r²SCAN+rVV10 predicts that trichloro(cyclopentadienyl)hafnium adsorbed on a full inhibitor layer of butanethiol (bound by BuSH → C4H9S* + ½ H2; 5.7 per nm²) on clean (0001) surface of ruthenium (surface cell area 1.57 nm²) has a shortest distance from the molecule's H to an inhibitor's H of 2.27 Å, a height of the precursor's Hf above the undisturbed layer's top heavy atom of 3.2 Å and a net Bader charge of the adsorbed molecule of 0.00 e.